Calculated properties

Q: What does DFT (r2SCAN) give for a (110) slab of PtMoTi3 [Cmcm, no. 63] (8.5 Å thin film)?
A: The workfunction is 3.96 eV.

Task: estimate the optPBE-vdW result for a Sn_Ga center (10-fold site) in Ga5Mo [C2/c, no. 15] (1/30 substitution) (remark: doubtful: it includes the strain energy of another functional's geometry).
Answer: substitutional energy 0.92 eV